{"compound": "CsCd₂", "space_group": "Imma, orthorhombic", "method": "DFT (r2SCAN)", "occupation n_5p per Cs atom": 6.0, "centroid of the occupied Cs 5p PDOS (E_F = 0) [eV]": -10.25, "occupation n_4d per Cd atom": 10, "centroid of the occupied Cd 4d PDOS (E_F = 0) [eV]": -9.13}
{"compound": "HfTiIn2", "space_group": "P4/mmm", "method": "DFT (r2SCAN)", "Fermi-level density of states [per eV per atom]": 0.51}
{"compound": "K₃Pr₂AcO₆", "space_group": "C2/m, monoclinic", "method": "DFT (r2SCAN)", "electron effective mass at 16° from the normal to the ab plane [m₀]": 0.67, "electron effective mass along the b axis [m₀]": 0.76, "effective mass of electrons at an angle of 16° to the crystallographic a axis [m₀]": 0.81}
{"compound": "Sr6In5Sn", "space_group": "Cmmm", "method": "DFT (r2SCAN)", "lightness (L*)": 79, "CIELAB red-green coordinate a*": 8, "b* coordinate in CIELAB colour space": -3, "CIELAB chroma": 8}
{"compound": "LiInUBr6", "space_group": "P-31c", "method": "r2SCAN+U", "V_zz(Li) [×10²¹ V/m²]": -0.007, "Li quadrupolar asymmetry parameter η_Q": 0.00, "magnitude of C_Q(Li) [MHz]": 0.0066, "frequency of the uppermost Li NQR line [MHz]": 0.0033, "V_zz(In) [×10²¹ V/m²]": -0.95, "In quadrupolar asymmetry parameter η_Q": 0.00}
{"compound": "CuCo(SO₄)₂", "space_group": "P2₁/c, monoclinic", "method": "r2SCAN+U", "V_zz(Cu) [×10²¹ V/m²]": -15.3, "Cu quadrupolar asymmetry parameter η_Q": 0.05, "magnitude of C_Q(Cu) [MHz]": 81.4, "frequency of the uppermost Cu NQR line [MHz]": 40.7, "V_zz(Co) [×10²¹ V/m²]": -9.25, "Co quadrupolar asymmetry parameter η_Q": 0.18}
{"compound": "V₃W₃Al₂", "space_group": "R32, rhombohedral", "method": "DFT (r2SCAN)", "total DOS at the Fermi energy calculated with SOC [per eV per atom]": 0.87, "spin-orbit-corrected cohesive energy E_coh [eV atom⁻¹]": 5.65}
{"compound": "CaNi₃Ge₂", "space_group": "P6₃/mmc, hexagonal", "method": "DFT (r2SCAN)", "minimum Ni–Ge interatomic distance [Å]": 2.32, "NN Ni–Ni separation [Å]": 2.52, "minimum Ca–Ge interatomic distance [Å]": 3.06}